r²SCAN+rVV10 gives a slab model of the tetragonal ZrO2 (101) surface (P42/nmc, free-standing, 2 cation layers) (indexed on a 3.6 × 3.6 × 5.2 Å cell, in-plane lattice relaxed, with areas as cut, bare) (remark: not checked against measurements; the film left that phase as it relaxed, and what it became depends on the search; the k-mesh can miss a band edge) a two-surface average ionization energy (IE) of 7.77 eV, a mean of the top- and bottom-surface EAs of 3.19 eV and a computed energy gap (counting any surface states) of 4.59 eV.
r²SCAN + Landauer transport gives the L12 Al3Sc Σ5 (210)[001] symmetric tilt boundary with Cu replacing Sc (0.89 solute atoms per nm²) (remark: this method missed its lab check on pure metals' clean boundaries; may not be converged) a solute-induced increase in specific grain boundary resistance of 0.18 fΩ m², an ASR (area-specific resistance) of 1.72 fΩ m², an average electron reflection coefficient of 49.8 % and a Landauer conductance per unit area of 0.2893 ×10¹⁵ S/m².
RPBE-D3//r²SCAN+rVV10 gives Ru(EtCp)2 adsorbed on bare amorphous InGaZnO4 (coverage 0.86 per nm², intact) (remark: not checked against measurements; one small patch, and a learned potential made the glass; a bond of the surface opens) an adsorption energy E_ads (negative = exothermic) of -1.65 eV.
LAK + defect scattering theory predicts that off-center F on the Al site in NiAl (space group #221) (remark: not checked against measurements) has a specific residual resistivity (dilute limit) of 11.5 μΩ cm per at.%.
r²SCAN predicts that a W atom occupying an Al lattice site in Ti2AlN (space group #194) (remark: not checked against measurements) has a solution energy of W relative to bulk W and bulk Al of 1.56 eV.
r²SCAN predicts that nitrogen vacancy near the Si3N4/Si(111) interface (4.2 Å into the amorphous Si3N4 from interface 2, at a site bonded to 3 Si) (remark: one site in one model; includes a wider rearrangement of the stack; not converged with the cell's size; the same calculation in HSE06 missed its lab check) has a Fermi energy relative to the Si VBM at which charge states +1 and 0 are equally stable of 0.40 eV.
GGA-PBEsol gives a single Mg adatom on Si(111), with one CH3 on each top Si atom (remark: the same calculation in r2SCAN+rVV10 missed its lab check on metal adatoms) an energy of adsorption from the free atom (negative for stable adsorption) of -0.052 eV.
r²SCAN-D4//ωB97X-D3(BJ) predicts that the gas-phase dissociative electron attachment e⁻ + GeCl4(PMe3) → GeCl4⁻ + PMe3 (remark: not checked against measurements) has a 0 K thermochemical threshold energy of -1.59 eV.
optB86b-vdW on r²SCAN geometries gives Al at a substitutional site in Rh (space group #225) (remark: not checked against measurements) a solution energy of Al relative to bulk Al of -1.82 eV.
r²SCAN-D4//PBE0-D3(BJ) gives the gas-phase reaction SbF2 → SbF + F a reaction enthalpy for bond cleavage at 298 K of 444.2 kJ mol⁻¹.
LAK on r²SCAN geometries gives an O atom (bonded to 3 Ga; 3.20 Å from the defect) at an O vacancy (charge 0; the missing O was bonded to 2 Ga; nearest metals Ga at 1.3 Å, Ga at 1.6 Å, Ga at 3.0 Å, Ga at 3.5 Å and Ga at 3.7 Å) in a-Ga2O3 (remark: such values missed their lab check; a learned potential made the glass; includes a lasting rearrangement of the glass) a ¹⁷O C_Q of 5.15 MHz.
r²SCAN molecular dynamics gives one impact of a neutral 25 eV Ar atom on Mo(110), with half a layer of O in threefold hollows (2×1) (incident along the normal, aimed at a point 0.1 Å from the highest Mo atom, on a line that passes 1.77 Å from O 1.1 Å above the top and 1.78 Å from O 1.1 Å above the top, slab at 0 K) (remark: one trajectory, not a mean) a final kinetic energy of the remaining atoms after 338 fs of 4.52 eV, a change in potential energy ΔU at the end of the trajectory, t = 338 fs of 8.39 eV and an energy lost to the surrounding solid (modeled as damping) by the end of the simulation at 338 fs of 4.09 eV.
rev-vdW-DF2 with HSE06 band edges predicts that C in an interstitial position in α-quartz SiO2 (space group #154) (with the pure elements as reservoirs) (remark: a lower state may be missing; not checked against measurements) has a defect formation energy E^f for a mid-gap Fermi level of 4.49 eV and a stable charge state q at midgap E_F of 0.00 e.
GGA-PBEsol predicts that a Mn atom occupying a Si lattice site in TiSi2 (space group #70) (with a the shortest axis and c the longest) (remark: not checked against measurements) has a formation energy above that of the most favorable Mn site, at the Ti-rich extreme where the formation energy of a native defect falls to zero of 0.00 eV, a formation energy above that of the most favorable Mn site, at the Si-rich extreme where the formation energy of a native defect falls to zero of 4.99 eV and a formation energy relative to the most stable Mn site, at the midpoint of the chemical potential range of 2.34 eV.
ωB97M-V/SMD//B3LYP-D4 predicts that the aqueous cleavage of the Si-N bond of Si(NHSiH3)2(OH)-NHSiH3 (a cluster model of silicon nitride) by H2F3⁻ (3 further explicit waters, etchant at 1 mol/L, an alternative to the lowest path found, associative path) (remark: this method missed its lab check; ωB97M-V's Si-N barriers are far below those from measured etch rates) has an effective activation Gibbs energy at 25 °C (maximum rise above the lowest preceding minimum, reactants included) of 39.7 kJ mol⁻¹.
HSE predicts that a Ti atom occupying a Si lattice site neighboring a vacancy on the N sublattice in beta-Si3N4 (charge 0, spin 1/2, on the N site with 3 Si at a mean 1.73 Å, about Cs symmetry, nucleus: Si with 4 N at 1.71 to 1.74 Å, 3.17 Å from the atom with the most spin, mean of 2 alike) (remark: the isotropic part lacks core polarization) has a weakest principal silicon-29 hyperfine coupling of -7.59 MHz, an intermediate-magnitude principal value of the ²⁹Si hyperfine tensor of -7.64 MHz and a largest-magnitude principal value of the ²⁹Si hyperfine tensor of -8.91 MHz.